| compound | space group | case | functional | DMFT band gap in the paramagnetic phase [eV] | largest persistent on-site moment along one axis in the paramagnetic DMFT solution [μB] | maximum root-mean-square z component of the instantaneous local moment in DMFT [μB] |
|---|---|---|---|---|---|---|
| Mg<sub>2</sub>VCl<sub>6</sub> | No. 162 | double counting: following, kelvin: 600 | PBEsol+DMFT at 600 K, paramagnetic | 3.1 | 3.0 | 3.04 |